Simulation summary

[r²SCAN with spin–orbit coupling] Rb2SnCl2F2 [I4/mmm, no. 139]: VB spin splitting = 0.00 meV, VB spin-splitting coefficient α = 0.00 eV Å, spin-orbit-induced spin splitting in the conduction band = 0.00 meV, CB spin-splitting coefficient α = 0.00 eV Å
[r²SCAN] Sc3RhO [Cmcm, no. 63]: electron count per formula unit in the interstitial region = 0.13
[r²SCAN] ScCoSi2 [Cmcm, no. 63]: Co quadrupolar coupling magnitude = 45.7 MHz, Co NQR frequency ν_NQR (highest line) = 9.14 MHz, silicon electric field gradient (Vzz) = 3.76 ×10²¹ V/m², asymmetry parameter η of the Si EFG tensor = 0.16
[r²SCAN] Ba3Ir2Zn7 [I4/mmm, no. 139]: average Bader volume of Ba = 30.3 Å³, average Bader volume of Ir = 26.7 Å³, average Bader volume of Zn = 24.5 Å³
[r²SCAN+rVV10] Sr2In2Bi2As [C2/m, no. 12]: C44 = 22.7 GPa, C55 = 20.9 GPa, C66 = 7.7 GPa, C15 = 13.9 GPa, C25 = -6.8 GPa, C35 = -5.8 GPa
[r²SCAN] MnPdAs [P-62m, no. 189]: 400–700 nm absorption cross section per volume of a sphere in water in the small-particle limit = 16 μm²/μm³, 700–1350 nm absorption cross section per volume of a sphere in water in the small-particle limit = 6.0 μm²/μm³
[r²SCAN] K2PrIO6 [Fm-3m, no. 225]: valence-band separation Ev1 − Ev2 = 0.00 eV
[r²SCAN+rVV10] UBr3Cl [C2/m, no. 12]: calculated smallest direct band-gap energy Eg,dir = 0.87 eV, calculated band gap in the presence of spin-orbit coupling = 0.73 eV
[r²SCAN] Ti3Sn [Pmmn, no. 59]: unscreened Drude plasma frequency ħω_p = 1.90 eV, lowest bare plasma energy over all polarisations = 1.58 eV, lowest plasmon energy = 16.90 eV, absorptance averaged over the solar spectrum in the opaque limit = 45 %, fraction of daylight transmitted by a 10-nm-thick film = 24 %, spectral width of the hyperbolic regime = 0.00 eV
[HSE] AgMoO3F [P21/m, no. 11]: calculated VBM–CBM gap = 3.14 eV
[r²SCAN] Bi4V2O11 [P21/c, no. 14]: effective hole mass 9° away from the [10−1] direction = 3.9 m_e, mh at 20° to the (001) plane normal = 7.1 m_e, hole effective mass along the b axis = 23 m_e
[r²SCAN] Ti3Mn2Fe [P4/mmm, no. 123]: C11 = 180 GPa, C12 = 3.3 GPa, C13 = 21.3 GPa, C33 = 152 GPa, C44 = 62.1 GPa, C66 = 59.5 GPa
[r²SCAN+rVV10] ordered Na1.5Li0.5PuTe3 [C2/m, no. 12]: calculated VBM–CBM gap = 0.30 eV
[r²SCAN] Y5PdIn2 [Pbam, no. 55]: average Bader volume of Y = 19.4 Å³, average Bader volume of Pd = 38.2 Å³, average Bader volume of In = 42.3 Å³
[r²SCAN] InV4Se8 [F-43m, no. 216]: saturation magnetisation μ_0M_s = 0.28 T
[r²SCAN+rVV10] Mg3(TeO3)2Cl2 [C2/m, no. 12]: O 2p orbital occupancy per atom = 5.2, oxygen 2p band centre (filled states only, valence band top at zero) = -2.25 eV